DFT results

When ZrIr₂In (space group I4/mmm, no. 139) is calculated with r²SCAN+D3(BJ)-ATM, the heat of formation is -0.7 eV per atom.

When a neutral niobium vacancy defect (Vac(Nb)) (16-fold site) in Be₃Nb (space group R3̄m, no. 166) (48-atom host supercell) is calculated with r²SCAN+D3(BJ)-ATM, the electronic density of states near the Fermi level (within about 0.4 eV) is 0.325 states/eV per atom.